DFT results

Si replacing Ga next to Li replacing Ga (Si(Ga)–Li(Ga)) in β-Ga₂O₃ (charge -1, on the Ga site with 4 O at 1.84 to 1.87 Å and the Ga site with 6 O at 1.94 to 2.07 Å, atom: Si with 4 O at 1.61 to 1.68 Å, part of the defect) was studied in r2SCAN ΔSCF (remark: such values missed their lab check; the frozen core may make Si's shifts 10 to 20% too large), where its Si 2p BE shift referenced to the silicon-on-gallium defect with charge +1 equals -0.83 eV, its initial-state Si 2p binding-energy shift with respect to the Si_Ga defect with charge +1 equals -0.85 eV and its final-state contribution to the Si 2p core-level shift relative to Si on the Ga site in charge state +1 equals 0.02 eV.